DFT results

Formula, Symmetry, System, Method, Remark, Mean electron effective mass [m_e], expt.
Zr3Ge3N8, R3, -, DFT-PBEsol, -, 1.62, -
aluminum tantalate, "Pbcn, No. 60", +1% biaxial strain parallel to (001), DFT-PBEsol, -, 0.88, -
GaAlN₂, "P3m1, No. 156", +0.75% biaxial strain parallel to (11-20), DFT-r2SCAN, -, 0.24, -
KMoS₂, "P-1, No. 2", +2% strain applied along the [100] axis, DFT-PBE, -, 0.66, -
Y₂Sc₂GaN₅, "R3m, No. 160", -3% biaxial strain parallel to (0001), DFT-PBEsol, doubtful: the gap is so narrow that the bands may be inverted, 0.24, -
beta-silicon carbide, -, -0.75% strain applied along the [110] axis, WC, -, 0.29, "unstrained SiC (zincblende, F-43m): electron mass 0.31 m_e"
K₄CdP₂, "R-3m, No. 166", +1.6% strain applied along the [11-20] axis, DFT-r2SCAN, -, 0.29, -
YAlTaNbO₈, "P2, No. 3", "uniaxially strained by +2% along [010], zero transverse strain", DFT-PBE, -, 2.89, -
GaAl₂N₃, "Cm, No. 8", -1.2% strain applied along the [100] axis, DFT-PBE, -, 0.26, -
3R-molybdenum disulfide, -, -, DFT-r2SCAN, -, 0.61, "MoS2 (P63/mmc): electron mass 0.85 m_e (approximate, electron-doped surface layer, density of order 1e13 cm-2, ARPES)"
Mg₂CdZn₃Se₆, "P3m1, No. 156", -1% biaxial strain parallel to (11-20), WC, -, 0.12, -
Na2H3CO4F, P21/m, +2% biaxial strain in the (010) plane, DFT-r2SCAN, -, 0.58, -
LuYAl₂O₆, "P4/mmm, No. 123", -, DFT-PBEsol, -, 0.45, -
Sb₃GaSe₂Te₄, -, two-dimensional crystal, DFT-PBE, doubtful, 0.57, -
ZrTi₂O₆, "C2, No. 5", -, DFT-PBEsol, -, 1.23, -
SnSiO4, P-421m, -, PBE+D3, -, 0.26, -
Mg₃Zn₂O₅, "R-3m, No. 166", pressurized to 2 GPa, DFT-PBEsol, -, 0.31, -
CsLuF4, R-3m, -, DFT-PBEsol, -, 0.45, -
cesium hexafluorosilicate, "Fm-3m, No. 225", -, DFT-PBEsol, -, 0.50, -
NaAgCl₂, "P-3m1, No. 164", -0.75% biaxial strain parallel to (0001), DFT-PBE, -, 0.40, -
CaSrSn2O6, P4/mmm, -, DFT-PBE, -, 0.19, -
CsTlAs₂F₁₂, "P-1, No. 2", -, DFT-PBEsol, -, 1.16, -
SnGeN2, Ima2, +3% biaxial strain in the (010) plane, DFT-PBE, -, 0.27, -
B₄N₃P, "Cm, No. 8", +0.75% biaxial strain parallel to (001), DFT-r2SCAN, -, 0.43, -
GeBi₂Sb₂Te₇, "P3m1, No. 156", -, DFT (LDA), doubtful: the gap is so narrow that the bands may be inverted, 0.10, -
CaGe6N8, Imm2, -, DFT-r2SCAN, doubtful, 0.73, -
Sn₂CO₆, "C222, No. 21", -, DFT (LDA), -, 0.43, -
SnZnSe₂, -, two-dimensional crystal, DFT-PBE, doubtful, 0.17, -
Cs2S3, Cmc21, +3.6% shear strain between [010] and [001], PW91, -, 0.69, -
Li2TaNbO6, R-3, -, DFT-PBE, -, 0.62, -
tin dioxide, "Fd-3m, No. 227", -, GLLB-SC, -, 0.33, SnO2 (P42/mnm): electron mass 0.3 m_e (density-of-states)
Ba₂LaSbO₆, "R-3, No. 148", +2% biaxial strain parallel to (0001), DFT-r2SCAN, doubtful, 0.69, -